non-crystalline InGaZnO4 formed by cooling at 3 kelvin per picosecond, O atom (neighbours Ga at 1.94 Å (which has 5 O), In at 2.16 Å (5 O), In at 2.16 Å (6 O), Ga at 2.31 Å (5 O)), pristine, quenched model 1, 1 eV broadening, energies calibrated against the measured ZnO peak / LAK with a full core hole on r2SCAN geometries (remark: such values missed their lab check; a learned potential made the glass) / onset of the O K-edge absorption (where the cross-section reaches 0.25 Mb): 531.91 eV / centroid of the O K-edge absorption (over 528 to 548 eV): 538.72 eV / peak energy of the O K-edge absorption (1st of 3 peaks): 534.4 eV / peak energy of the O K-edge absorption (2nd of 3 peaks): 539.3 eV / peak energy of the O K-edge absorption (3rd of 3 peaks): 546.0 eV